Computed values

crystal; symmetry; system; method; remark; result
cubic ordered LiAl0.5In0.5I3; Fm-3m; -; PET-OMat-S (machine-learned potential); -; cell volume per atom 43.1 Å^3/atom
monoclinic W2MoS3Se3; Cm; (001) biaxial strain, ε = -0.8%; PBE+D3(BJ); -; "E_strain 1.328 meV per atom; mean in-plane normal stress in the tension-positive convention -1.250 GPa"
antifluorite copper(I) telluride; -; P = 3 GPa; DFT (PBE); doubtful: the gap is so narrow that the bands may be crossed or inverted; calculated direct band gap 0.031 eV
orthorhombic CuInSnO4; Pmc2_1; P = 10 GPa; TPSS; -; mean density of states in a window of roughly ±0.4 eV centred on E_F 0.178 states/eV per atom
rhombohedral Mn2Te3; R-3; -; DFT (PBEsol); -; E_form -0.13 eV per atom
tetragonal ordered GaAs0.5Sb0.5; P-4m2; -; DFT (PBEsol); -; cell volume per atom 25.7 Å^3/atom
rhombohedral AuInSeTe; R3m; -; SevenNet-0 (machine-learned potential); -; "Hill shear modulus 6.83 GPa; Young's modulus (Voigt–Reuss–Hill average) 18.73 GPa; elastic modulus C11 47.80 GPa; elastic modulus C12 27.93 GPa; elastic modulus C13 12.56 GPa; elastic modulus C33 28.82 GPa"
tetragonal NiCu2Li; P4/mmm; -; DFT (PBEsol); -; cell volume per atom 11.1 Å^3/atom